Simulation summary

Task: estimate the r2SCAN+rVV10 result for the reaction O-H* + Ru(EtCp)(dmpd) → O-Ru(EtCp)* + Hdmpd (Ru(EtCp)(dmpd) = (2,4-dimethylpentadienyl)(ethylcyclopentadienyl)ruthenium) at a full inhibitor layer of acetic acid (bound by AcOH + OH* → C2H3O2* + H2O; 0.7 per nm²) on methylated amorphous SiO2 with 2.8 Si-CH3/nm² and 1.4 OH/nm² (model of SiOCH) (A = 1.45 nm² per cell) (remark: not checked against measurements; one patch of a glass that a learned potential made; the slab may have a lower form; the top may be a constrained point on the way into the layer).
Answer: transition-state energy (relative to the separated reactants) 0.90 eV, activation barrier (from the adsorbed state) 1.58 eV and shift of the transition-state energy by the inhibitor (inhibited less uninhibited surface, each at its best site) 0.47 eV

Q: What does rev-vdW-DF2//r2SCAN+rVV10 give for the reaction BuCCH → C6H9* + H* (by C-H scission; BuCCH = 1-hexyne) on amorphous Al2O3 with 7.2 OH per nm² (1.11 nm² cell) (remark: r2SCAN+rVV10 missed its lab check on barriers; a lower path may exist; one patch of a glass that a learned potential made; the slab has a lower form)?
A: The transition-state energy (relative to the separated reactants) is 0.51 eV.

Q: What does optB88-vdW//r2SCAN+rVV10 give for the reaction HfI4 → HfI3* + I* at a full inhibitor layer of acetic acid (bound by AcOH → C2H3O2* + ½ H2; 7.6 per nm²) on clean Ru(0001) (A = 1.57 nm² per cell) (remark: not checked against measurements; from a constrained structure, not a true saddle; the inhibitors move aside, over an unknown barrier; the top may be a constrained point on the way into the layer)?
A: The transition-state energy (relative to the separated reactants) is 0.62 eV and the shift of the transition-state energy by the inhibitor (inhibited less uninhibited surface, each at its best site) is 5.26 eV.

Q: What does optB88-vdW//r2SCAN+rVV10 give for the reaction RuO4 → RuO4* (in which the surface's Si-N bond parts) at a full inhibitor layer of acetic acid (bound by AcOH + NH2* → C2H3O2* + NH3; 4.3 per nm²) on a-Si3N4 with 4.3 NH2/nm² and 4.3 NH/nm² (A = 1.16 nm² per cell) (remark: not checked against measurements; from a constrained structure, not a true saddle; its edge-sharing tetrahedra may be unusually reactive; its electronic state is in doubt; one patch of a glass that a learned potential made; the slab has a lower form)?
A: The transition-state energy (relative to the separated reactants) is 3.56 eV, the activation barrier (from the adsorbed state) is 4.28 eV and the shift of the transition-state energy by the inhibitor (inhibited less uninhibited surface, each at its best site) is 3.37 eV.

Task: estimate the optB88-vdW//r2SCAN+rVV10 result for the reaction [S]* + Ru(EtCp)2 → EtCp* + [S]Ru(EtCp)* (Ru(EtCp)2 = bis(ethylcyclopentadienyl)ruthenium) at a full inhibitor layer of butanethiol (bound by BuSH → C4H9* + S* + ½ H2; 2.7 per nm²) on clean W(110) (A = 1.48 nm² per cell) (remark: not checked against measurements; an unconfirmed saddle).
Answer: transition-state energy (relative to the separated reactants) 1.78 eV and activation barrier (from the adsorbed state) 2.90 eV

Task: estimate the r2SCAN+rVV10 result for the reaction O-H* + Hf(MeCp)2Me(OMe) → O-Hf(MeCp)2Me* + MeOH (Hf(MeCp)2Me(OMe) = methoxo(methyl)bis(methylcyclopentadienyl)hafnium) at a full inhibitor layer of butanethiol (bound by BuSH + OH* → C4H9S* + H2O; 3.3 per nm²), less one molecule per cell, on a-HfO2 (6.7 OH/nm²) (A = 1.19 nm² per cell) (remark: not checked against measurements; one patch of a glass that a learned potential made).
Answer: transition-state energy (relative to the separated reactants) -0.49 eV, activation barrier (from the adsorbed state) 0.42 eV, shift of the transition-state energy by the inhibitor (inhibited less uninhibited surface, each at its best site) 0.22 eV, reaction energy (from the separated reactants to the adsorbed products) -0.62 eV and reaction energy (from the separated reactants to the separated products) 0.11 eV

Task: estimate the optB88-vdW//r2SCAN+rVV10 result for the reaction [C2H5O]* + MoCl5 → Cl* + [C2H5O]MoCl4 at a full inhibitor layer of ethanol (bound by EtOH → C2H5O* + ½ H2; 6.7 per nm²) on pristine (100) surface of TiN (A = 1.78 nm² per cell) (remark: not checked against measurements; from a constrained structure, not a true saddle).
Answer: transition-state energy (relative to the separated reactants) 0.62 eV

Task: estimate the HSE06-D3(BJ)//r2SCAN+rVV10 result for the reaction O-H* + MoCl5 → O-MoCl4* + HCl at a full inhibitor layer of acetic acid (bound by AcOH + OH* → C2H3O2* + H2O; 4.1 per nm²), less one molecule per cell, on a-TiO2 (4.1 OH/nm²) (A = 1.46 nm² per cell) (remark: not checked against measurements; from a constrained structure, not a true saddle; one patch of a glass that a learned potential made).
Answer: transition-state energy (relative to the separated reactants) -1.36 eV, activation barrier (from the adsorbed state) 0.02 eV and shift of the transition-state energy by the inhibitor (inhibited less uninhibited surface, each at its best site) -0.24 eV